Simulation summary

| Compound | Symmetry | Functional | Shear modulus [GPa] | Young's modulus [GPa] |
|---|---|---|---|---|
| Sc$_3$C$_4$ | Immm | DFT-r2SCAN | 62 | 162 |